First-principles data

According to DFT-r2SCAN, V_O in a-In-Ga-Zn-O (In:Ga:Zn = 5:1:3) (E_F at the CBM, referenced to ½O2) (remark: a learned potential made the glass; not checked against measurements) has a σ(E_f) at the most stable site across samples, q = +2 of 0.09 eV.
According to DFT-HSE06, H_i defect in amorphous In-Sn-Zn oxide, cation ratio In:Sn:Zn = 4:1:1 (E_F at the CBM, referenced to ½H2) (remark: a learned potential made the glass; not checked against measurements) has a σ(E_f) at the most stable site across samples, q = +1 of 0.13 eV and a σ(E_f) across samples (lowest-energy site, q = -1, only the hydride for q = -1) of 0.19 eV.